compound  case  functional  remark  result
gaseous ZnMe(NMe2)  name: (dimethylamido)(methyl)zinc  ωB97M-V//ωB97X-D3(BJ)  not checked against measurements  first vertical ionization energy 7.54 eV
Ag(100) surface carrying 12.0 adsorbed bromine atoms per nm², with no termination before adsorption  reaction 1/2 Br2(g) → Br(surface), 1.33 nm² surface cell  rev-vdW-DF2//r2SCAN+rVV10  r2SCAN+rVV10 missed its lab check; a rebuilt layer, which a real surface needn't reach  average reaction energy from zero to this coverage -1.22 eV; avg. reaction energy, initial coverage 9.0 nm⁻², final coverage as stated -0.93 eV